First-principles data

Within r²SCAN+rVV10, amorphous SiN (atomic ratio Si:N = 62:38, density 2.360 g/cm³) (remark: a learned potential made the glass) is found to have a tensile modulus of 146 GPa, an average coordination number of 3.53, an average distance between bonded atoms of 1.993 Å, a formation energy of -0.543 eV atom⁻¹ and a pressure (p) of -6.8 GPa.
Within r²SCAN+rVV10, amorphous Si₀.₃₂₃B₀.₄₅₂N₀.₂₂₆:H (7 at.% H, density 2.657 g/cm³) (remark: a learned potential made the glass) is found to have a tensile modulus of 225 GPa, an average coordination number of 4.38, an average distance between bonded atoms of 1.853 Å, a formation energy of -0.168 eV atom⁻¹ and a pressure (p) of 4.3 GPa.
amorphous Si–C–O–H (36 at.% Si, 27 at.% C, 10 at.% O and 27 at.% H, density 2.453 g/cm³) was studied in r²SCAN+rVV10 (remark: a learned potential made the glass), where its tensile modulus equals 167 GPa, its average distance between bonded atoms equals 1.857 Å, its formation energy equals -0.408 eV atom⁻¹ and its pressure (p) equals -0.78 GPa.
Within r²SCAN+rVV10, amorphous B₀.₆₆₃N₀.₃₃₇:H (11 at.% H, density 1.821 g/cm³) (remark: a learned potential made the glass) is found to have a tensile modulus of 137 GPa, an average coordination number of 3.76, an average distance between bonded atoms of 1.595 Å, a formation energy of -0.486 eV atom⁻¹ and a pressure (p) of -0.98 GPa.
Within r²SCAN+rVV10, amorphous B–C (59 at.% B and 41 at.% C, density 1.949 g/cm³) (remark: a learned potential made the glass) is found to have a tensile modulus of 213 GPa, an average coordination number of 3.95, an average distance between bonded atoms of 1.646 Å, a formation energy of 0.373 eV atom⁻¹ and a pressure (p) of -5.3 GPa.
amorphous B–C–N (55 at.% B, 28 at.% C and 17 at.% N, density 2.530 g/cm³) was studied in r²SCAN+rVV10 (remark: a learned potential made the glass), where its tensile modulus equals 324 GPa, its average coordination number equals 3.72, its average distance between bonded atoms equals 1.582 Å, its formation energy equals -0.114 eV atom⁻¹ and its pressure (p) equals 2.1 GPa.
Within r²SCAN+rVV10, amorphous B62N30C8 at 2.645 g/cm³ (remark: a learned potential made the glass) is found to have a tensile modulus of 363 GPa, an average coordination number of 3.94, an average distance between bonded atoms of 1.607 Å, a formation energy of -0.413 eV atom⁻¹ and a pressure (p) of 2.5 GPa.
amorphous SiBCN (atomic ratio Si:B:C:N = 16:8:46:30, density 2.898 g/cm³) was studied in r²SCAN+rVV10 (remark: a learned potential made the glass), where its tensile modulus equals 309 GPa, its average coordination number equals 3.29, its average distance between bonded atoms equals 1.577 Å, its formation energy equals -0.161 eV atom⁻¹ and its pressure (p) equals 7.4 GPa.
amorphous SiBCN (atomic ratio Si:B:C:N = 22:15:50:13, density 3.073 g/cm³) was studied in r²SCAN+rVV10 (remark: a learned potential made the glass), where its tensile modulus equals 374 GPa, its average coordination number equals 3.75, its average distance between bonded atoms equals 1.688 Å, its formation energy equals 0.121 eV atom⁻¹ and its pressure (p) equals 12 GPa.
Within r²SCAN+rVV10, amorphous SiBC (atomic ratio Si:B:C = 5:10:85, density 3.046 g/cm³) (remark: a learned potential made the glass) is found to have a tensile modulus of 574 GPa, an average coordination number of 3.79, an average distance between bonded atoms of 1.589 Å, a formation energy of 0.549 eV atom⁻¹ and a pressure (p) of 6.4 GPa.
Within r²SCAN+rVV10, amorphous B54Si22N18O6 at 2.305 g/cm³ (remark: a learned potential made the glass) is found to have a tensile modulus of 170 GPa, an average coordination number of 4.03, an average distance between bonded atoms of 1.806 Å, a formation energy of -0.332 eV atom⁻¹ and a pressure (p) of -2.3 GPa.
Within r²SCAN+rVV10, amorphous B₀.₅₀₈C₀.₂₅₄N₀.₂₃₇:H (41 at.% H, density 1.856 g/cm³) (remark: a learned potential made the glass) is found to have a tensile modulus of 128 GPa, an average coordination number of 3.74, an average distance between bonded atoms of 1.554 Å, a formation energy of -0.235 eV atom⁻¹ and a pressure (p) of 8.3 GPa.
amorphous Si₀.₃₃₇B₀.₆₆₃:H (17 at.% H, density 1.849 g/cm³) was studied in r²SCAN+rVV10 (remark: a learned potential made the glass), where its tensile modulus equals 98.2 GPa, its average coordination number equals 5.30, its average distance between bonded atoms equals 1.938 Å, its formation energy equals 0.181 eV atom⁻¹ and its pressure (p) equals -2.4 GPa.
Within r²SCAN+rVV10, amorphous SiBC (atomic ratio Si:B:C = 5:15:80, density 2.995 g/cm³) (remark: a learned potential made the glass) is found to have a tensile modulus of 535 GPa, an average coordination number of 3.85, an average distance between bonded atoms of 1.600 Å, a formation energy of 0.540 eV atom⁻¹ and a pressure (p) of 6.1 GPa.
Within r²SCAN+rVV10, amorphous B–C (44 at.% B and 56 at.% C, density 2.501 g/cm³) (remark: a learned potential made the glass) is found to have a tensile modulus of 342 GPa, an average coordination number of 3.79, an average distance between bonded atoms of 1.592 Å, a formation energy of 0.400 eV atom⁻¹ and a pressure (p) of 1.9 GPa.
Within r²SCAN+rVV10, amorphous Si29B26N24C21 at 2.525 g/cm³ (remark: a learned potential made the glass) is found to have a tensile modulus of 228 GPa, an average distance between bonded atoms of 1.765 Å, a formation energy of -0.321 eV atom⁻¹ and a pressure (p) of -5.6 GPa.